Calculated properties

## Li2Ge2Se3 in C2/m
PET-MAD-S 1.6 (machine-learned potential) results
remark: without LO-TO splitting
top optical phonon: 398 cm⁻¹

## Hg4SeSTe2 in I-4
SevenNet-l3i5 (machine-learned potential) results
remark: without LO-TO splitting
top optical phonon: 210 cm⁻¹

## Hg2Cd2SeTe3 in P3m1, No. 156
MACE-MPA-0 (machine-learned potential) results
remark: without LO-TO splitting
top optical phonon: 158 cm⁻¹

## Ti4PbSiN2 in P-6m2, No. 187
DFT (PBEsol) results
remark: without LO-TO splitting
top optical phonon: 589 cm⁻¹

## HfCo5 in Cmmm, No. 65
PET-OMat-S (machine-learned potential) results
remark: without LO-TO splitting
top optical phonon: 258 cm⁻¹

## HgCd2S2Te in P3m1, No. 156
Stillinger-Weber (force field) results
remark: without LO-TO splitting
top optical phonon: 361 cm⁻¹

## Mn4Si7 in P-4c2, No. 116
r2SCAN meta-GGA results
remark: without LO-TO splitting
top optical phonon: 549 cm⁻¹

## Sr3Bi2Se6 in R-3m, No. 166
MACE-MPA-0+D3(BJ) (machine-learned potential) results
remark: without LO-TO splitting
top optical phonon: 196 cm⁻¹

## FeNi3Ag in Cmcm, No. 63
DFT (PBEsol) results
remark: without LO-TO splitting
top optical phonon: 272 cm⁻¹

## CoPt in P4/nmm, No. 129
MACE-MPA-0 (machine-learned potential) results
remark: without LO-TO splitting
top optical phonon: 225 cm⁻¹

## C10H4Cl2N4Se4 in P21/c, No. 14
rVV10 results
remark: without LO-TO splitting
top optical phonon: 3099 cm⁻¹

## CsNaCd2Sb2 in P-3m1, No. 164
DFT (PBEsol) results
remark: without LO-TO splitting
top optical phonon: 178 cm⁻¹

## CuNiPt6 in I4/mmm
EAM (force field) results
remark: without LO-TO splitting
top optical phonon: 223 cm⁻¹

## carbon diselenide (CSe2) in P42/mnm, No. 136, at 2 GPa
HSE06+D3 results
remark: without LO-TO splitting
top optical phonon: 1312 cm⁻¹

## C2H4N2S2 in P21/c, No. 14
HSE06+D3(BJ) results
remark: without LO-TO splitting
top optical phonon: 3290 cm⁻¹

## MgHg2ZnTe4 in I-4, No. 82
DFT (PBEsol) results
remark: without LO-TO splitting
top optical phonon: 255 cm⁻¹